Computed values

| formula | system | theory | remark | result |
|---|---|---|---|---|
| (101)-oriented alpha-cristobalite SiO₂ with a silanol number of 4.9 OH/nm2 (all single silanols) | reaction O-GeF3* + H2O → O-GeF2(OH)* + HF (co-reactant's ligand exchange; following O-H* + GeF4 → O-GeF3* + HF; the grafted Ge is bonded to one O of the surface), slab area 1.63 nm² per cell | r2SCAN+rVV10 | - | ZPE(TS) − ZPE(adsorbed reactants) -0.13 eV; zero-point energy of the transition state relative to that of the isolated reactants 0.01 eV; zero-point correction to the adsorption energy of the unreacted molecule 0.14 eV; zero-point vibrational energy (ZPVE) correction to the energy of reaction, from separated reactants to separated products 0.01 eV |
| otherwise hydrogen-terminated Si(001)-2×1 surface | reaction GeH3SiH3(g) → GeH2SiH3* + H* (dissociative adsorption) at the two atoms of one dimer (bare Si and bare Si), slab area 2.36 nm² per cell | r2SCAN+rVV10 | - | ZPE(TS) − ZPE(adsorbed reactants) -0.02 eV; zero-point energy of the transition state relative to that of the isolated reactants -0.01 eV; zero-point correction to the adsorption energy of the unreacted molecule 0.02 eV; ZPE contribution to the product energy relative to the separated reactants 0.05 eV |
| unpassivated InP(110) surface | etch step PF3(g) → F (on 1 In) + PF2 (on 1 P) (PF3 breaking its P-F bond), 1.47 nm^2 surface supercell | r2SCAN+rVV10 | the saddle may be that of another motion | ZPVE correction to the activation barrier from the adsorbed state -0.03 eV; zero-point correction to the apparent activation barrier, measured from the separated reactants 0.00 eV |
| β-Si₃N₄(0001) surface with 6.0 NH₂/nm² and 6.0 NH/nm² | reaction N-H* + Al(OMe)3 → N-Al(OMe)2* + MeOH (first ligand exchange), slab area 1.50 nm² per cell | r2SCAN+rVV10 | - | ZPE(TS) − ZPE(adsorbed reactants) -0.08 eV; zero-point energy of the transition state relative to that of the isolated reactants -0.09 eV; zero-point correction to the adsorption energy of the unreacted molecule -0.01 eV; zero-point vibrational energy (ZPVE) correction to the energy of reaction, from separated reactants to separated products -0.04 eV |
| H-covered AlN(000-1) | reaction AlCH3(g) + H* → AlH(CH3)* (insertion in a surface bond) at a surface N atom, H on three top atoms in four, 1.00 nm² cell | r2SCAN+rVV10 | - | ZPE(TS) − ZPE(adsorbed reactants) -0.16 eV; zero-point energy of the transition state relative to that of the isolated reactants -0.09 eV; zero-point correction to the adsorption energy of the unreacted molecule 0.07 eV; ZPE contribution to the product energy relative to the separated reactants 0.00 eV |
| hydroxylated m-ZrO₂(001) (7.5 bridging OH nm⁻²) | reaction O-H* + InMe3 → O-InMe2* + CH4 (first ligand exchange), slab area 1.07 nm² per cell | r2SCAN+rVV10 | - | ZPE(TS) − ZPE(adsorbed reactants) -0.12 eV; zero-point energy of the transition state relative to that of the isolated reactants -0.06 eV; zero-point correction to the adsorption energy of the unreacted molecule 0.06 eV; zero-point vibrational energy (ZPVE) correction to the energy of reaction, from separated reactants to separated products 0.03 eV |
| TiN(111) capped by a complete NH layer occupying the next N layer's sites | reaction N-H* + BCl3 → N-BCl2* + HCl (first ligand exchange), periodic surface cell, 0.93 nm² | r2SCAN+rVV10 | - | difference in zero-point energy between the transition state and the adsorbed state -0.16 eV; ΔZPE of the transition state relative to the separated reactants -0.02 eV; zero-point correction to ΔE_rxn, from the separated reactants to the separated products -0.09 eV |
| In₀.₅Ga₀.₅As(110) (clean surface) | etch step *InCl + HCl(g) → *InCl-Cl + H (on 1 As) (HCl splitting its H-Cl bond; once the site has reacted with 1 HCl), supercell cross-section 1.46 nm² | r2SCAN+rVV10 | the alloy is an ordered stand-in; the saddle covers only a later part of the step | change in zero-point energy from the adsorbed reactant to the transition state -0.05 eV; ZPE(TS) − ZPE(separated reactants) -0.03 eV |